1. Sn3Rh5 (Cmmm), -3.6% (001) biaxial strain, out-of-plane dimension fixed: DFT (r2SCAN) nearest-neighbor distance averaged over all atoms 2.638 Å, minimum distance from Rh to its nearest neighbors 2.575 Å, first-shell Rh bond distance (max.) 3.054 Å
2. Ga2CoIr2FeZr2 (P-4m2): hybrid DFT (HSE06) (remark: without LO-TO splitting) maximum zone-center phonon frequency (no LO-TO splitting) 276 cm-1
3. r-Al2Ti, under 15 GPa pressure: DFT-PBEsol calculated band gap 0.00 eV
4. Sn3Pb4Se2Te5 (R3m): PET-OMat-S (machine-learned potential) average volume per atom 32.8 A^3/atom
5. Hf3ZrO8 (Cc): DFT-PBEsol E_form -3.57 eV atom⁻¹
6. Al4Co3Ir (P4/mmm): PET-OMat-S (machine-learned potential) (remark: without LO-TO splitting) maximum zone-center phonon frequency (no LO-TO splitting) 421 cm-1
7. CrCaF6 (R-3m), keeping the SrCrF6 lattice: DFT-PBEsol calculated band gap 0.00 eV
8. LaY2O4I (P4/mmm): BEEF-vdW average volume per atom 19.8 A^3/atom